Simulation summary

Task: estimate the HSE06 hybrid DFT result for interstitial H next to interstitial H in HfSiO4 in I41/amd (remark: shallow levels aren't counted).
Answer: highest stable charge 2 e and lowest stable charge -2 e

Q: What does HSE06 hybrid DFT give for Zn on Ga's site next to interstitial Li in β-Ga2O3 in C2/m (remark: shallow levels aren't counted)?
A: The highest stable charge is 2 e and the lowest stable charge is 0 e.